{"compound": "InTi4NbO4Te2", "space_group": "P4/mmm", "method": "DFT-PBEsol", "bulk modulus [GPa]": 84}
{"compound": "tetragonal MgPt", "space_group": "P4/mmm, no. 123", "system": "(100) slab", "method": "DFT-r2SCAN", "surface energy [J/m2]": 1.73}
{"compound": "trigonal TlBa2RhNb2O9", "space_group": "P-3m1, no. 164", "method": "DFT-r2SCAN", "shear modulus [GPa]": 102, "Young's modulus [GPa]": 258}
{"compound": "orthorhombic InVO4", "space_group": "Cmcm, no. 63", "system": "(011) slab", "method": "r2SCAN+rVV10", "ionization energy [eV]": 7.94}
{"compound": "orthorhombic ZrTiIn2Si3Te", "space_group": "Cmcm, no. 63", "method": "r2SCAN+rVV10", "density [g/cm³]": 6.08, "energy above competing phases [meV/atom]": 42, "cohesive energy [eV/atom]": 4.68, "states at Fermi level [per eV per atom]": 0.28}
{"compound": "triclinic GaCrSiO5", "space_group": "P-1, no. 2", "method": "DFT-r2SCAN", "calculated band gap [eV]": 2.91}
{"compound": "monoclinic Bi4HgW3O16", "space_group": "Cc, no. 9", "method": "DFT-r2SCAN", "calculated band gap [eV]": 2.62}
{"compound": "CsMn6Ir4As2", "space_group": "I4/mmm", "method": "DFT-r2SCAN", "largest atomic moment [μB]": 3.56, "magnetisation [T]": 0.00, "size of the spin polarisation at Fermi level [%]": 0.00, "lead of parallel spins over the best other order [meV per magnetic atom]": -157}